DFT results

Calculations on one Mo atom on free-standing pristine monolayer 1H-WSe2 with rev-vdW-DF2 on r2SCAN+rVV10 geometries (remark: the same calculation in r2SCAN+rVV10 missed its lab check) yield an energy relative to the free atom (at the transition state for passing through) of -0.54 eV.
Calculations on single Hf atom on freestanding monolayer 1H-MoS2 with an O_S substitutional defect in the upper face with r2SCAN+rVV10 (remark: this method missed its lab check) yield an energy relative to the free atom (at the transition state for passing through) of -1.72 eV, an energy relative to bulk Hf (at the transition state for passing through) of 4.97 eV and an energy relative to an adatom on the pristine sheet (at the transition state for passing through) of 1.08 eV.
Calculations on one Sr atom on suspended single-layer 1H-TaS2 containing one Ta vacancy with RPBE on rev-vdW-DF2 geometries (remark: the same calculation in r2SCAN+rVV10 missed its lab check; the highest hop lies on one face, not in the crossing) yield an energy relative to the free atom (at the transition state for passing through) of -3.55 eV and an energy relative to an adatom on the pristine sheet (at the transition state for passing through) of 0.56 eV.
Calculations on one Mo adatom on free-standing graphene with a V2(H)4 divacancy, i.e. one H bonded to each of the 4 rim atoms with RPBE on r2SCAN+rVV10 geometries (remark: the same calculation in r2SCAN+rVV10 missed its lab check) yield an energy relative to the free atom (at the transition state for passing through) of 2.09 eV and an energy relative to an adatom on the pristine sheet (at the transition state for passing through) of 1.91 eV.
With RPBE on r2SCAN+rVV10 geometries, we obtain for a single Au atom on free-standing 1H-MoS2 monolayer with a double O_S substitution at one S column (remark: the same calculation in r2SCAN+rVV10 missed its lab check) an energy relative to the free atom (at the transition state for passing through) of 6.04 eV and an energy relative to an adatom on the pristine sheet (at the transition state for passing through) of 6.37 eV.
Calculations on one K atom on free-standing monolayer 1H-NbS2 with one S vacancy in the upper face with rev-vdW-DF2 (remark: the same calculation in r2SCAN+rVV10 missed its lab check) yield an energy relative to the free atom (at the transition state for passing through) of 2.78 eV, an energy relative to bulk K (at the transition state for passing through) of 3.61 eV and an energy relative to an adatom on the pristine sheet (at the transition state for passing through) of 6.35 eV.
Calculations on individual Ni atom on a free-standing 1H-MoSe2 membrane with a defect cut from its upper face by removing one Mo and three Se atoms bonded to it with HSE06+rVV10 on r2SCAN+rVV10 geometries (remark: the same calculation in r2SCAN+rVV10 missed its lab check; the top is a crossing of two electronic states) yield an energy relative to the free atom (at the transition state for passing through) of -4.14 eV and an energy relative to an adatom on the pristine sheet (at the transition state for passing through) of -2.17 eV.
Calculations on Re/1T-PtSe2 monolayer with one upper-face Se monovacancy (one Re atom, no substrate) with HSE06+rVV10 on r2SCAN+rVV10 geometries (remark: the same calculation in r2SCAN+rVV10 missed its lab check; a second code binds it more weakly) yield an energy relative to the free atom (at the transition state for passing through) of -3.16 eV.
With HSE06+rVV10 on r2SCAN+rVV10 geometries, we obtain for one Ir atom on free-standing graphene with a single C vacancy, at 2% biaxial tension (remark: the same calculation in r2SCAN+rVV10 missed its lab check; the saddle is unconfirmed) an energy relative to the free atom (at the transition state for passing through) of -7.38 eV and an energy relative to an adatom on the pristine sheet (at the transition state for passing through) of -6.03 eV.
With r2SCAN+rVV10 on rev-vdW-DF2 geometries, we obtain for Zr single atom + V_S(top) + V_S(bottom), same column, in free-standing 1H-NbS2 monolayer (remark: this method missed its lab check; noisy, as this method makes the sheet falsely magnetic) an energy relative to the free atom (at the transition state for passing through) of -5.19 eV and an energy relative to an adatom on the pristine sheet (at the transition state for passing through) of 2.09 eV.
With rev-vdW-DF2 on r2SCAN+rVV10 geometries, we obtain for one K atom on a free-standing pristine SnS2 monolayer with the octahedral 1T structure (remark: the same calculation in r2SCAN+rVV10 missed its lab check; may not be converged) an energy relative to the free atom (at the transition state for passing through) of 1.85 eV.
Calculations on one Ca atom on suspended single-layer 1H-MoS2 with a pair of neighbouring V_S in the upper face with r2SCAN+rVV10 (remark: this method missed its lab check) yield an energy relative to the free atom (at the transition state for passing through) of 1.80 eV, an energy relative to bulk Ca (at the transition state for passing through) of 4.03 eV and an energy relative to an adatom on the pristine sheet (at the transition state for passing through) of 3.56 eV.